Calculated properties

ScCu3In2O6 (P-3m1)
functional: LDA
theoretical band gap: 0.44 eV

ordered Mg₀.₆Zn₀.₄Se₀.₄Te₀.₆ (No. 160)
functional: HSE06
theoretical band gap: 1.82 eV

ordered PbHgSe₁.₅Te₀.₅ (No. 160)
functional: r2SCAN
theoretical band gap: 0.42 eV

Na2YBiTe4 (P2/m), -1% biaxial strain in the (100) plane
functional: DSH
theoretical band gap: 2.12 eV

B19 VPt, uniaxial [010] strain of -0.8%
functional: HSE06
theoretical band gap: 0.00 eV

FeRuCuAl₃ (No. 139)
functional: HSE06
theoretical band gap: 0.00 eV

MgSc₂CSn (No. 123)
functional: HISS
theoretical band gap: 0.00 eV

Zr₂TiC₃ (No. 71)
functional: HISS
theoretical band gap: 0.00 eV